Simulation summary

Compound; Space group; System; Theory; Remark; E_f [eV per atom]
MgYCu2; Fm-3m, cubic; -; PET-OMat-S (machine-learned potential); -; -0.20
W4S6TeSe; Pm, monoclinic; -; optB88-vdW; -; -0.90
Ag3SF2; Immm, orthorhombic; -; DFT (r2SCAN); -; -0.85
Mg2Cd3STe4; R3m, rhombohedral; -; TM; doubtful: it includes the strain energy of another functional's geometry; -0.59
PbN3Br; Pnma, orthorhombic; -; DFT (PBEsol); -; -0.07
CaLaCo4P4; P4/mmm; -; DFT (r2SCAN); -; -0.95
Ca2AgGa3Ge4; P-4m2, tetragonal; -; DFT-LDA; doubtful: it includes the strain energy of another functional's geometry; -0.28
In3Ga4PAs6; Cm, monoclinic; -; DFT (PBEsol); -; -0.25
HfWO5; Pm; -; DFT-LDA; -; -2.97
HfSnS4; P21/m; -; rev-vdW-DF2; -; -1.09
CuRuBr6; C2/m, monoclinic; ultrathin sheet, 1 monolayer; rVV10; -; -0.44
MoPt6Ni5; Immm, orthorhombic; -; DFT (r2SCAN); doubtful; -0.18